Computed values

HfSiTa in P4/nmm by r²SCAN => cell volume per atom 18 Å3/atom
B2Co3Y in P6/mmm, at 10 GPa by HSEsol => density of electronic states g(E) within roughly 0.2 eV on either side of the Fermi level 0.293 states/eV per atom
Pb3Si2 in R-3m by r²SCAN (remark: without LO-TO splitting) => highest Γ-point phonon frequency 423 cm⁻¹
AlLaNY2 in P4/mmm by HSE => density of electronic states g(E) within roughly 0.4 eV on either side of the Fermi level 0.328 states/eV per atom